Computed values

- CH3N(CH2)CH2* + O* → CH3N(CH)CH2* + OH* on Mo(110): RPBE//rev-vdW-DF2 (remark: not checked against measurements) reaction energy (each species adsorbed separately) 0.76 eV
- bare Ru(0001), reaction EtSH → C2H5S* + H* (by C-H scission; EtSH = ethanethiol), 1.01 nm² cell: RPBE//r2SCAN+rVV10 (remark: not checked against measurements) reaction energy (from the separated reactants to the adsorbed products, with the surface annealed) -0.60 eV